DFT results

the reaction O3* → O2* + O* on Rh(111)
functional: r²SCAN+rVV10//rev-vdW-DF2
remark: the same calculation in rev-vdW-DF2 missed its lab check; it probably has a faster way to split; no saddle, as the path falls straight to the products; the slab's lower magnetic state isn't used; a reactant or product has no intact minimum
highest energy on the proposed pathway, relative to the vapor-phase reactant: -3.18 eV

SiI4* → SiI3* + I* on Mo(321)
functional: optB88-vdW//rev-vdW-DF2
remark: the same calculation in rev-vdW-DF2 missed its lab check; it probably has a faster way to split; no saddle, as the path falls straight to the products; a reactant or product has no intact minimum; further bonds break past the saddle
highest energy on the proposed pathway, relative to the vapor-phase reactant: -5.15 eV

the reaction Si2H6* → SiH3SiH2* + H* on Si-terminated C54-TiSi2(111) precovered with 4.4 CH3CH(CH3)O per nm², 1.36 nm² cell
functional: optB88-vdW//rev-vdW-DF2
remark: the same calculation in rev-vdW-DF2 missed its lab check on clean surfaces' barriers; the layer has a lower arrangement that the search missed; the surface itself rearranges; counts from the reactant's rearranged layer; the top may be too high, as its layer is in a higher form than the reactant's; the search may have missed a lower arrangement of the layer; the barrier may be far too high, as the top wasn't joined to the reactant; no saddle, as the path falls straight to the products; further bonds break past the saddle
highest energy on the proposed pathway, relative to the vapor-phase reactant: 0.96 eV